crystal & space group & case & theory & remark & result \\
\hline
ZnBiSb & P1 & - & Meep, on r2SCAN & - & polarization extinction ratio (PER) of the wire grid at 193 nm 8.0 dB; WGP transmittance at 193 nm 27 % \\
BaSi6ON8 & Imm2 & - & Meep, on r2SCAN with the gap of HSE06 & - & polarization extinction ratio (PER) of the wire grid at 193 nm 10.2 dB; WGP transmittance at 193 nm 48 % \\
In4Te & I4/m & - & Meep, on r2SCAN+rVV10 & - & polarization extinction ratio (PER) of the wire grid at 193 nm 3.4 dB; WGP transmittance at 193 nm 27 % \\
Sr3Ga4O9 & Cmm2 & - & Meep, on r2SCAN with the gap of HSE06 & - & polarization extinction ratio (PER) of the wire grid at 193 nm 7.7 dB; WGP transmittance at 193 nm 62 % \\
rhombohedral Bi & R-3m & - & Meep, on r2SCAN+rVV10 & - & polarization extinction ratio (PER) of the wire grid at 193 nm 6.8 dB; WGP transmittance at 193 nm 20 % \\
SmGa3(BO3)4 & R32 & - & Meep, on r2SCAN with the gap of HSE06 & - & polarization extinction ratio (PER) of the wire grid at 193 nm -0.1 dB; WGP transmittance at 193 nm 96 % \\
white tin (Sn) & - & - & Meep, on r2SCAN & - & polarization extinction ratio (PER) of the wire grid at 193 nm 4.9 dB; WGP transmittance at 193 nm 27 % \\
Ag6CrCl12 & R-3 & - & Meep, on r2SCAN & - & polarization extinction ratio (PER) of the wire grid at 193 nm 14.1 dB; WGP transmittance at 193 nm 44 % \\
Fe2Co2Ge & R-3m & - & Meep, on r2SCAN & - & polarization extinction ratio (PER) of the wire grid at 193 nm 24.6 dB; WGP transmittance at 193 nm 28 % \\
Ba3V2O8 & R-3m & - & Meep, on r2SCAN with the gap of HSE06 & - & polarization extinction ratio (PER) of the wire grid at 193 nm 16.4 dB; WGP transmittance at 193 nm 42 % \\
hexagonal Bi2Ge2Te5 & P-3m1 & - & Meep, on r2SCAN+D4 with the gap of HSE06 & - & polarization extinction ratio (PER) of the wire grid at 193 nm 6.5 dB; WGP transmittance at 193 nm 20 % \\
Ni3Fe2(SeO3)6·2H2O & P-1 & gap: own, wavelength: 193, period: 100, width: 30, height: 150 & Meep, on r2SCAN+U & - & polarization extinction ratio (PER) of the wire grid at 193 nm 30.5 dB; WGP transmittance at 193 nm 31 % \\
HgBeSi2N4 & I-4 & gap: G0W0, wavelength: 193, period: 100, width: 30, height: 150 & Meep, on r2SCAN with the gap of G0W0@r2SCAN & - & polarization extinction ratio (PER) of the wire grid at 193 nm 24.4 dB; WGP transmittance at 193 nm 33 % \\
chalcopyrite ZnGeP2 & I-42d & gap: HSE06, wavelength: 193, period: 100, width: 30, height: 150 & an index that was given by hand & with an index that was given by hand & polarization extinction ratio (PER) of the wire grid at 193 nm 27.4 dB; WGP transmittance at 193 nm 43 %; refractive index n of the film at 193 nm 2.83; imaginary refractive index k of the film at 193 nm 3.53 \\
Cu2Ni3Se8 & C2/m & gap: HSE06, wavelength: 193, period: 100, width: 30, height: 150 & Meep, on PBEsol & - & polarization extinction ratio (PER) of the wire grid at 193 nm 24.9 dB; WGP transmittance at 193 nm 28 % \\
La6Ga11TaO28 & C2 & - & Meep, on r2SCAN with the gap of HSE06 & - & polarization extinction ratio (PER) of the wire grid at 193 nm 10.2 dB; WGP transmittance at 193 nm 50 % \\
Fe7PtN2 & Fm-3m & - & Meep, on r2SCAN & - & polarization extinction ratio (PER) of the wire grid at 193 nm 18.8 dB; WGP transmittance at 193 nm 31 % \\
LaZnSbO & P4/nmm & - & Meep, on r2SCAN+rVV10 with the gap of HSE06 & - & polarization extinction ratio (PER) of the wire grid at 193 nm 17.3 dB; WGP transmittance at 193 nm 28 % \\
Cd11In & I4_1/amd & - & Meep, on r2SCAN & - & polarization extinction ratio (PER) of the wire grid at 193 nm -4.2 dB; WGP transmittance at 193 nm 20 % \\
Cu3Mo2O9 & Pnma & gap: own, wavelength: 193, period: 100, width: 30, height: 150 & Meep, on r2SCAN+U & - & polarization extinction ratio (PER) of the wire grid at 193 nm 31.2 dB; WGP transmittance at 193 nm 31 % \\
MnBO3 & C2/c & - & Meep, on r2SCAN with the gap of HSE06 & - & polarization extinction ratio (PER) of the wire grid at 193 nm 26.9 dB; WGP transmittance at 193 nm 32 % \\
Sb3Te2 & R-3m & - & Meep, on r2SCAN+rVV10 & - & polarization extinction ratio (PER) of the wire grid at 193 nm 13.9 dB; WGP transmittance at 193 nm 25 % \\
Gd2Si2O7 & P-1 & - & Meep, on r2SCAN with the gap of HSE06 & - & polarization extinction ratio (PER) of the wire grid at 193 nm 0.0 dB; WGP transmittance at 193 nm 96 % \\
C15 NpIr2 & - & - & Meep, on r2SCAN & - & polarization extinction ratio (PER) of the wire grid at 193 nm 18.0 dB; WGP transmittance at 193 nm 31 % \\
HgSbP & P3m1 & - & Meep, on r2SCAN+rVV10 & - & polarization extinction ratio (PER) of the wire grid at 193 nm 7.9 dB; WGP transmittance at 193 nm 26 % \\
Bi2Sb2Se3 & R-3m & - & Meep, on r2SCAN+D4 & - & polarization extinction ratio (PER) of the wire grid at 193 nm 5.4 dB; WGP transmittance at 193 nm 19 % \\
TbScO3 & Pnma & - & Meep, on r2SCAN with the gap of HSE06 & - & polarization extinction ratio (PER) of the wire grid at 193 nm 1.4 dB; WGP transmittance at 193 nm 84 % \\
La6FePb2 & Fm-3m & - & Meep, on r2SCAN & - & polarization extinction ratio (PER) of the wire grid at 193 nm 6.0 dB; WGP transmittance at 193 nm 27 % \\
V6RhSi & Pm-3 & - & Meep, on r2SCAN & - & polarization extinction ratio (PER) of the wire grid at 193 nm 17.4 dB; WGP transmittance at 193 nm 32 % \\
K4BeAs2 & R-3m & gap: HSE06, wavelength: 193, period: 100, width: 30, height: 150 & Meep, on r2SCAN+rVV10 with the gap of HSE06 & - & polarization extinction ratio (PER) of the wire grid at 193 nm 10.3 dB; WGP transmittance at 193 nm 23 % \\
rhombohedral GdCr3(BO3)4 & - & - & Meep, on r2SCAN+U with the gap of HSE06 & - & polarization extinction ratio (PER) of the wire grid at 193 nm 6.7 dB; WGP transmittance at 193 nm 66 % \\
Cu3Zn(P2O7)2 & P1 & - & Meep, on r2SCAN+U with the gap of HSE06 & - & polarization extinction ratio (PER) of the wire grid at 193 nm 2.3 dB; WGP transmittance at 193 nm 79 % \\